[DFT-r2SCAN] amorphous InGaZnO_x (In/Ga/Zn molar ratio 3/1/1), 98 O atoms, defect-free, quenched sample 6 (remark: not checked against measurements; a learned potential made the glass): rms deviation of per-atom initial-state O 1s shifts from their mean = 0.29 eV, most negative deviation of the initial-state oxygen 1s binding energy from its mean = -0.77 eV, max. initial-state O 1s BE shift (vs. the mean of these O atoms) = 0.77 eV